Calculated properties

CdSTe (12.5% Te)–CdSTe (31.25% Te) heterointerface, coherently strained to (001)-oriented ZnTe | HSE06+SOC | E_c(CdS₀.₆₈₇₅Te₀.₃₁₂₅) - E_c(CdS₀.₈₇₅Te₀.₁₂₅) 0.045 eV | E_v(CdS₀.₈₇₅Te₀.₁₂₅) - E_v(CdS₀.₆₈₇₅Te₀.₃₁₂₅) -0.306 eV | calculated bandgap of CdS₀.₈₇₅Te₀.₁₂₅ 1.566 eV | calculated bandgap of CdS₀.₆₈₇₅Te₀.₃₁₂₅ 1.304 eV
NaAlF₄ (010) with an YAlO₃ (100) overlayer | r2SCAN+rVV10 | work of separation 0.80 J/m² | shortest distance across the interface 2.20 Å | interfacial dipole 1.56 eV
AlGaN (81.25% Al)–In₀.₁₂₅Al₀.₅₆₂₅Ga₀.₃₁₂₅N heterointerface, coherently strained to (0001)-oriented GaN | HSE06+SOC | E_c(In₀.₁₂₅Al₀.₅₆₂₅Ga₀.₃₁₂₅N) - E_c(Al₀.₈₁₂₅Ga₀.₁₈₇₅N) -0.768 eV | calculated bandgap of Al₀.₈₁₂₅Ga₀.₁₈₇₅N 4.669 eV | calculated bandgap of In₀.₁₂₅Al₀.₅₆₂₅Ga₀.₃₁₂₅N 3.778 eV
1L MoS₂ with a ScAl₃N₄ (010) overlayer | r2SCAN+rVV10 (remark: this method missed its lab check) | film's out-of-plane static permittivity 9.15
YAu on CdSe (0001̄) | r2SCAN with HSE06 band edges (remark: this method failed its lab check) | Schottky barrier to the conduction band -0.02 eV | Schottky barrier to the valence band 1.43 eV
Cu₃Au (111) bonded to ZrO₂ (210) (polar orthorhombic hafnia structure) | r2SCAN+rVV10 | interface spacing 1.98 Å
InAlAs (18.75% In)–In₀.₆₈₇₅Ga₀.₃₁₂₅As₀.₆₈₇₅P₀.₃₁₂₅ heterointerface, coherently strained to (001)-oriented InP | HSE06+SOC | E_c(In₀.₆₈₇₅Ga₀.₃₁₂₅As₀.₆₈₇₅P₀.₃₁₂₅) - E_c(In₀.₁₈₇₅Al₀.₈₁₂₅As) -0.740 eV | E_v(In₀.₁₈₇₅Al₀.₈₁₂₅As) - E_v(In₀.₆₈₇₅Ga₀.₃₁₂₅As₀.₆₈₇₅P₀.₃₁₂₅) -0.221 eV | calculated bandgap of In₀.₁₈₇₅Al₀.₈₁₂₅As 1.753 eV | calculated bandgap of In₀.₆₈₇₅Ga₀.₃₁₂₅As₀.₆₈₇₅P₀.₃₁₂₅ 0.792 eV
P-4m2 AlInAs2(001) [zincblende (100)] on I-42d CdSnAs2(100), fit 4 | r2SCAN+rVV10 with HSE06 band edges (remark: not checked against measurements) | E_v(AlInAs₂) - E_v(CdSnAs₂) -0.33 eV | E_c(AlInAs₂) - E_c(CdSnAs₂) 0.88 eV
Rb₂S (111) on Li₂O (111) | r2SCAN+rVV10 with HSE06 band edges | E_v(Rb₂S) - E_v(Li₂O) 0.60 eV | E_c(Rb₂S) - E_c(Li₂O) -3.11 eV
Rh (001) bonded to ZrN (001) (rock salt type) | r2SCAN+rVV10 | work of separation 3.96 J/m² | work of adhesion (capped at twice the metal surface energy) 3.96 J/m² | Young's contact angle 73 deg | interface spacing 2.20 Å
Bi₁₂GeO₂₀ (100) with a Mo₅Si₃ (110) overlayer | r2SCAN+rVV10 (remark: this method failed a lab check: work of separation) | work of separation 1.95 J/m²
Os(0001) on RuO2(100) (rutile structure) | r2SCAN+rVV10 | work of separation 2.60 J/m² | work of adhesion (capped at twice the metal surface energy) 2.60 J/m² | Young's contact angle 107 deg | interface spacing 1.65 Å
NiAl (111) with an YF₃ (101) overlayer | r2SCAN+rVV10 (remark: this method missed its lab check) | out-of-plane high-frequency dielectric constant of the film 2.56
Ti₃Ir on F-terminated diamond (100) | r2SCAN | interfacial energy γ -1.97 J/m²
Sr₀.₅Pb₀.₅TiO₃–La₀.₅Bi₀.₅ScO₃ heterointerface, coherently strained to (001)-oriented Sr₀.₅Pb₀.₅TiO₃ | a dielectric-dependent hybrid+SOC | E_v(Sr₀.₅Pb₀.₅TiO₃) - E_v(La₀.₅Bi₀.₅ScO₃) 0.126 eV | calculated bandgap of Sr₀.₅Pb₀.₅TiO₃ 2.560 eV | calculated bandgap of La₀.₅Bi₀.₅ScO₃ 3.755 eV
InP–In₀.₇₅Al₀.₁₈₇₅Ga₀.₀₆₂₅P heterointerface, coherently strained to (001)-oriented InP | HSE06+SOC | E_c(In₀.₇₅Al₀.₁₈₇₅Ga₀.₀₆₂₅P) - E_c(InP) 0.236 eV | E_v(InP) - E_v(In₀.₇₅Al₀.₁₈₇₅Ga₀.₀₆₂₅P) 0.016 eV | calculated bandgap of InP 1.384 eV | calculated bandgap of In₀.₇₅Al₀.₁₈₇₅Ga₀.₀₆₂₅P 1.636 eV